C10H18F6N4Si (P2_1/c, no. 14) | r2SCAN+rVV10 | electron mass (at 4° from the normal to the bc plane) 4.5 m_e | electron mass (along b) 8.6 m_e | electron mass (at 4° from c) 23 m_e
Na6TiCl8 (R-3m) | r2SCAN+U | electron mass (in the ab plane) 11 m_e | electron mass (along c) 29 m_e
Ca11Mn2N10 (Cm) | r2SCAN meta-GGA | electron mass (along b) 3.3 m_e | electron mass (along a) 3.3 m_e
rubidium lithium zinc oxide (RbLiZn2O3) (P4_2/mnm, no. 136) | r2SCAN meta-GGA | electron mass (in the ab plane) 0.35 m_e | electron mass (along c) 0.34 m_e